Computed values

the aqueous cleavage of the Si-Si bond of SiH2-SiH2 in the ring SiH2(SiH2)3 (a cluster model of amorphous silicon) by HF, 3 further explicit waters, etchant at 1 mol/L, associative path by ωB97M-V/C-PCM//B3LYP-D4 (remark: this method missed its lab check; the change with temperature is unreliable) => log10 of the Eyring rate per bond in s⁻¹ (80 °C, 1 mol/L of etchant) -1.3
Si–H oxidation in Si(SiH$_3$)$_3$–H (Si cluster model) by HOCl(aq), 3 further explicit waters, etchant at 1 mol/L, one-step oxidation by LC-ωPBE-D3(BJ)/SMD//B3LYP-D4 (remark: this method missed its lab check; the change with temperature is unreliable; B3LYP-D4 and ωB97M-V disagree, so the saddle may be misplaced) => log10 of the Eyring rate per bond in s⁻¹ (80 °C, 1 mol/L of etchant) -13.7